Simulation summary

Formula & Case & Theory & Remark & Result \\
\hline
bond-breaking step Ir(CH$_2$CHCH$_2$)(CO)$_3$* → Ir(CH$_2$CHCH)(CO)$_3$* + hydrogen adatom on iridium (211) with a preadsorbed CH$_2$CHCH$_2$ density of 2.2 nm⁻² & in-plane cell area 1.82 nm² & rev-vdW-DF2 & - & C-H distance in the transition state (breaking bond) 1.52 Å; magnitude of the transition state's imaginary frequency (rigid slab) 822 cm-1; net Bader charge on the adsorbate in the transition state -0.60 e; zero-point correction to the forward barrier -0.11 eV \\
CHCHCHCHCC* + O* -> CCHCHCHCC* + OH* on Rh (100) & - & rev-vdW-DF2 & - & C-H distance in the transition state (breaking bond) 1.39 Å; H-O distance in the transition state (forming bond) 1.19 Å; magnitude of the transition state's imaginary frequency (rigid slab) 1273 cm-1; net Bader charge on the adsorbate in the transition state -1.22 e; zero-point correction to the forward barrier -0.11 eV \\
reaction Ru(CH3)Cp(CO)2* → Ru(CH2)Cp(CO)2* + H* on Ru(0001) precovered with 10.1 O per nm² & in-plane cell area 1.59 nm² & rev-vdW-DF2 & - & C-H distance in the transition state (breaking bond) 1.90 Å; magnitude of the transition state's imaginary frequency (rigid slab) 569 cm-1; net Bader charge on the adsorbate in the transition state 0.08 e; zero-point correction to the forward barrier -0.19 eV \\
the reaction Ru(C6H6)(chd)* → Ru(cyclo[CCHCHCHCHCH])(chd)* + H* on Al-terminated RuAl(100) precovered with 1.2 chd per nm² & 1.61 nm² cell, chd: 1,3-cyclohexadiene & rev-vdW-DF2 & the barrier may be too low, as DFT didn't follow the whole path & C-H distance in the transition state (breaking bond) 1.55 Å; magnitude of the transition state's imaginary frequency (rigid slab) 744 cm-1; net Bader charge on the adsorbate in the transition state -1.51 e; zero-point correction to the forward barrier -0.20 eV \\